Simulation summary

At the DFT (PBEsol) level, monoclinic Ca$_3$Zn$_2$P$_4$ (C2/m, #12) shows a Θ$_D$ (elastic) of 423.3 K.
According to DFT-LDA, cubic MgLaScCd (F$\bar{4}$3m, #216) has a density of electronic states g(E) within roughly 0.2 eV on either side of the Fermi level of 1.198 states/eV per atom and a mean Fermi velocity ⟨v$_F$⟩ of 2.493 10⁵ m/s.